When the band of the Si-O stretch of OH bonded to Si (mixed with the motion of the slab's own bonds; Si-O stretch of O bonded to Mo and Si; the lower in wavenumber of 2 such; 5 modes per cell) at the reacting site after the step O-H* + O-MoCl4* → (O)2MoCl3* + HCl (earlier: MoCl5 binds at O-H and loses Cl as HCl) on amorphous SiO2 with 4.1 OH per nm² (1.5 nm² cell) is calculated with PBEsol (remark: not checked against measurements; one small patch, and a learned potential made the glass; another conformer than in r2SCAN+rVV10; the product may have lower forms), the IR band intensity per simulation cell (electric field along the surface normal) is 48 km/mol.